Computed values

Task: estimate the B3LYP-D4/C-PCM with no outer waters result for [FeF(OH)(H2O)4]+ in water (oct., spin mult. 6).
Answer: harmonic wavenumber of the highest-frequency mode 3824 cm-1

Task: estimate the DD-r2SCAN result for the C_Si–F_i complex in diamond cubic silicon (space group Fd-3m) (minimum-energy configuration at every charge state).
Answer: (+1/−1) transition level above the valence band 0.81 eV, d(ET − EV)/dp, +1/-1 level -18 meV/GPa and ∂(E_CBM − ε(+1/-1))/∂P 1 meV/GPa

Task: estimate the r2SCAN ΔSCF result for the metal atom (of those within 4 Å) whose 1s level changes most at an O vacancy (charge +2) in InGaZnO4 in a low-density amorphous state at 5.53 g/cm³ (remark: not checked against measurements; a learned potential made the glass; some sites include a lasting rearrangement of the glass).
Answer: 1σ spread of the Ga 2p core-level binding-energy shift over 10 sites where that atom is Ga 0.34 eV, 1σ spread of the In 3d core-level binding-energy shift over 14 sites where that atom is In 0.27 eV and 1σ spread of the Zn 2p core-level binding-energy shift over 8 sites where that atom is Zn 0.21 eV

Task: estimate the RPBE//rev-vdW-DF2 result for ethylcyclopentadienyl dissociation to cyclo[C(CH2CH2)CHCHCHCH] + H (all species adsorbed on Ru(10-11)) (remark: not checked against measurements).
Answer: ΔE_rxn (species adsorbed separately) -0.12 eV